## a-Al2O3 with an OH site density of 7.2 sites/nm², reaction [C4H4N]* + MoO2Cl2 → Cl* + [C4H4N]MoO2Cl at a full inhibitor layer of pyrrole (bound by pyrrole + OH* → C4H4N* + H2O; 2.7 per nm²), less one molecule per cell,, lateral cell area 1.11 nm², under 10 Pa of gas
transition-state theory on HSE06-D3(BJ)//r2SCAN+rVV10 results
remark: not checked against measurements; from a constrained structure, not a true saddle; one patch of a glass that a learned potential made; the slab has a lower form; with estimated vibrations
log10 of the rate constant of the reaction from the adsorbed state in s⁻¹ (400 °C): 3.1

## a-HfO2 with an OH site density of 6.7 sites/nm², reaction O-H* + HfCp2Cl2 → O-Hf(C5H5)Cl2* + CpH (HfCp2Cl2 = dichlorobis(cyclopentadienyl)hafnium) at a full inhibitor layer of butanethiol (bound by BuSH + OH* → C4H9S* + H2O; 3.3 per nm²), less one molecule per cell,, lateral cell area 1.19 nm², under 10 Pa of gas
transition-state theory on ωB97M-V//r2SCAN+rVV10 results
remark: not checked against measurements; from a constrained structure, not a true saddle; one patch of a glass that a learned potential made; with estimated vibrations
log10 of the rate constant of the reaction from the adsorbed state in s⁻¹ (250 °C): -0.2

## methylated amorphous SiO2 (a model of SiOCH), with 2.8 Si-CH3 and 1.4 OH per nm², reaction O-H* + Si2Cl6 → O-SiCl3* + SiHCl3, 1.45 nm² cell, gas at 10 Pa
transition-state theory on ωB97M-V//r2SCAN+rVV10 results
remark: r2SCAN+rVV10 missed its lab check on sticking probabilities; one patch of a glass that a learned potential made; the slab may have a lower form; with estimated vibrations
log10 of the rate constant of the reaction from the adsorbed state in s⁻¹ (250 °C): -3.8

## a-Si3N4 with 4.3 NH2/nm² and 4.3 NH/nm², reaction Mo(NtBu)2(NMe2)2 → MoC12H30N4* (in which the surface's N-Si bond parts; Mo(NtBu)2(NMe2)2 = bis(tert-butylimido)bis(dimethylamido)molybdenum), lateral cell area 2.33 nm², under 10 Pa of gas
transition-state theory on ωB97M-V//r2SCAN+rVV10 results
remark: r2SCAN+rVV10 missed its lab check on sticking probabilities; its edge-sharing tetrahedra may be unusually reactive; one patch of a glass that a learned potential made; the slab has a lower form; with estimated vibrations
log10 of the rate constant of the reaction from the adsorbed state in s⁻¹ (250 °C): -2.7